Simulation summary

- Ru solute atom in the [001]-tilt Σ5 (310) symmetric grain boundary of bcc W, A = 0.79 nm² per solute: RPBE (remark: the same calculation in r2SCAN missed its lab check) minimum segregation energy over all sites, relative to a substitutional site in bulk W (negative if bound) -0.96 eV